DFT results

DFT (PBEsol) run on α-quartz germania, under biaxial strain of +3% in the (0001) plane finished: strain normal to the (0001) plane = -1.389 %